First-principles data

1. 4H-silicon carbide, (F<sub>C</sub>–N<sub>C</sub>) defect complex, 4H polytype, charge +1, spin 1/2, on the hexagonal site of C and the quasi-cubic site of C, about C1 symmetry, nucleus: C with 4 Si at 1.88 to 1.91 Å, 4.87 Å from the atom with the most spin: PBEsol on HSE06 geometries (remark: this charge is never the stable one) A<sub>iso</sub>(¹³C) 24.1 MHz, axial component b of the carbon-13 hyperfine tensor (A∥ = a + 2b) 3.45 MHz, net unpaired spin inside the atomic Voronoi polyhedron 0.034 electrons